r2SCAN run on H₈CdCuO₄Cl₄ in No. 2, substitutional nitrogen impurity at the oxygen site (NO) (2-fold site), 1 out of 8 finished: M_tot per cell = 1 Bohr magnetons, maximum local spin moment = 0.661 Bohr magnetons
SOGGA run on PdF₄ in No. 109, substitutional iridium impurity at the palladium site (IrPd), 1 out of 8 finished: M_tot per cell = 1.001 Bohr magnetons, maximum local spin moment = 0.695 Bohr magnetons
r²SCAN+D3(BJ) run on KNbO₃ in No. 38, substitutional germanium impurity at the niobium site (GeNb), 1 out of 8 (remark: doubtful) finished: M_tot per cell = 1 Bohr magnetons
LDA run on B3 AlP, substitutional bromine impurity at the phosphorus site (BrP), dopant: Br, 6.25% (remark: doubtful) finished: M_tot per cell = 0.126 Bohr magnetons, maximum local spin moment = 0.004 Bohr magnetons